Simulation summary

Q: What does BEEF-vdW on rescaled rev-vdW-DF2 geometries give for Ni/Si-terminated NiSi(010) with one Ni atom 1.6 Å below the surface replaced by C (off-site relaxation of C, indices for a cell with b < a < c) (remark: the same calculation in rev-vdW-DF2 missed its lab check on pure metals)?
A: The C-for-Ni replacement energy (reservoirs: gaseous CH$_{4}$ minus 2 H$_{2}$, ferromagnetic bulk Ni) is 3.36 eV and the segregation energy E$_{seg}$ with respect to the same type of site at a depth of 5.0 Å (negative if this site is favoured) is -1.20 eV.

Task: estimate the BEEF-vdW on rescaled rev-vdW-DF2 geometries result for substitutional Cu at the Mo site 1.1 Å below the Si-terminated (112) surface of tetragonal MoSi$_{2}$ (remark: the same calculation in rev-vdW-DF2 missed its lab check on pure metals; metastable, as a structure with a displaced host atom lies lower).
Answer: substitution energy of Cu for Mo relative to bulk Cu and bulk Mo 2.37 eV and segregation energy E$_{seg}$ with respect to the same type of site at a depth of 5.0 Å (negative if this site is favoured) -0.58 eV